DFT results

crystal; symmetry; functional; remark; mixing energy relative to Ba2GeSe2Te2 and Ba2GeSe2S2 in the P21/m structure [meV/atom]
monoclinic Ba2GeSe2TeS; Pm; RPBE; doubtful: it includes the strain energy of another functional's geometry; 10.00